{"formula": "orthorhombic InBaK2As2", "sg": "Pmc21", "xc": "r2SCAN+rVV10", "PDOS(EF) of barium 5d orbitals per eV per atom of Ba": 0.15, "PDOS(EF) of indium 5s orbitals per eV per atom of In": 0.20, "PDOS(EF) of indium 5p orbitals per eV per atom of In": 0.25, "PDOS(EF) of arsenic 4s orbitals per eV per atom of As": 0.024, "PDOS(EF) of arsenic 4p orbitals per eV per atom of As": 0.26}